Crystal, Space group, Method, DMC cohesive energy density [eV/Å³]
orthorhombic B2O3, #60, derived from r²SCAN and from diffusion Monte Carlo on cohesion (with LDA's fixed nodes), 0.892
monoclinic AlBO3, #14, derived from r²SCAN and from diffusion Monte Carlo on cohesion (with LDA's fixed nodes), 0.851